Computed values

| crystal | symmetry | theory | stiffness matrix element C44 [GPa] |
|---|---|---|---|
| ordered Ta0.4Nb0.6P | P-6m2 | PET-MAD-S 1.6 (machine-learned potential) | 163.8 |